Calculated properties

amorphous InGaZnO4 of low density (5.53 g/cm³), O atom (bonded to 2 In and 1 Ga; 2.76 Å from the defect) at an O vacancy holding one H (charge +1; as H on metal; the missing O was bonded to 3 In and 1 Ga; nearest metals Ga at 1.9 Å, In at 2.5 Å, In at 2.5 Å, In at 2.6 Å and Ga at 3.3 Å) by DFT (r2SCAN) (remark: not checked against measurements; a learned potential made the glass; without the cell's charged background, about 0.2 eV higher per unit of positive charge; with the core hole its sign may differ) → ΔEB(O 1s, initial state) with respect to the pristine-film O average 0.20 eV, initial-state ΔBE(O 1s) vs. the same atom without the defect 0.25 eV